First-principles data

We ran r2SCAN+rVV10 on a C atom (in C2H5Zn; bonded to 2 H, C and Zn) of the adsorbed product of the step S-H* + ZnEt2 → S-ZnEt* + C2H6 on Ge(100)-(2×1) with one SH and one H coadsorbed on each dimer in a non-alternating arrangement along the row (adsorption density 0.78 nm⁻²) (remark: the product may have lower forms) and found that its bonded C–H distance is 1.10 Å, its carbon–carbon bond length is 1.53 Å, its bonded C–Zn distance is 1.95 Å and its height along the surface normal, measured from the adsorbate-free slab's topmost heavy atom is 1.7 Å.
When a C atom (in C2H4; bonded to 2 H and C, and to C of the surface) of reacted C2H4 (turned into C3H7 (with CH3 from the slab, on Si)) on Si(111), with one CH3 on each top Si atom (coverage 0.87 per nm²) is calculated with r2SCAN+rVV10 (remark: other products may be lower), the bonded C–H distance is 1.09 Å, the carbon–carbon bond length is 1.52 Å, the d(C–C) to the surface is 1.52 Å and the height along the surface normal, measured from the adsorbate-free slab's topmost heavy atom is 1.1 Å.
We ran r2SCAN+rVV10 on a C atom (in CH3AlCl; bonded to 3 H and Al) of the adsorbed product of the step O-H* + AlMe2Cl → O-AlMeCl* + CH4 on hydroxylated monoclinic ZrO₂ (001) facet with 7.5 μ-OH groups per nm² (adsorption density 0.93 nm⁻²) (remark: the product may have lower forms) and found that its bonded C–H distance is 1.09 Å, its bonded C–Al distance is 1.96 Å and its height along the surface normal, measured from the adsorbate-free slab's topmost heavy atom is 2.6 Å.